DFT results

With r²SCAN+D3(BJ), we obtain for W2S3Se (space group Pm) a calculated energy gap of 1.12 eV.
Calculations on tetragonal ScZn2Sb (space group I4/mmm) with HSE06 (remark: doubtful: it includes the strain energy of another functional's geometry) yield a ΔE_f of -0.32 eV atom⁻¹.